Computed values

An O atom (bonded to 1 In, 1 Ga and 2 Zn; 3.40 Å from the defect) at interstitial H (charge +1; as a hydroxyl; nearest metals In at 2.6 Å, In at 2.7 Å, Zn at 2.8 Å, Zn at 3.0 Å and In at 3.1 Å) in low-density a-InGaZnO4 model with ρ = 5.53 g·cm⁻³ was studied in r2SCAN (remark: such values missed their lab check; a learned potential made the glass), where its ¹⁷O QCC (C_Q) equals -1.70 MHz and its quadrupole asymmetry parameter η equals 0.68.

Within LAK on r2SCAN geometries, an O atom (bonded to 2 Ga and 1 Zn at 1.80 to 1.96 Å) in amorphous In-Ga-Zn-O (In:Ga:Zn = 2:2:1) (undefected host, quenched structure no. 2) (remark: such values missed their lab check; a learned potential made the glass) is found to have a ¹⁷O QCC (C_Q) of 5.35 MHz.

Within LAK on r2SCAN geometries, an O atom (bonded to 1 In and 3 Zn; 3.05 Å from the defect) at interstitial H (charge +1; as a hydroxyl; nearest metals Zn at 2.4 Å, Zn at 2.6 Å, In at 2.7 Å, In at 2.9 Å and Zn at 3.0 Å) in amorphous In-Ga-Zn-O (In:Ga:Zn = 5:1:6) (remark: such values missed their lab check; a learned potential made the glass; the sign means little, as η is near 1) is found to have a ¹⁷O QCC (C_Q) of -1.40 MHz.

An O atom (bonded to 3 In and 1 Ga at 1.86 to 2.37 Å) in amorphous In-Ga-Zn-O (In:Ga:Zn = 10:1:1) (undefected host, quenched structure no. 3) was studied in r2SCAN (remark: such values missed their lab check; a learned potential made the glass), where its ¹⁷O QCC (C_Q) equals -3.01 MHz and its quadrupole asymmetry parameter η equals 0.76.